{"formula": "Cd primary knock-on atom in GaSb strained by −2.2%", "xc": "PBEsol with the dimer method", "barrier against return [eV]": 0.199}
{"formula": "tetragonal BaPbSc", "sg": "I4/mmm", "xc": "r2SCAN+rVV10", "net magnetic moment [μB/atom]": 0.00}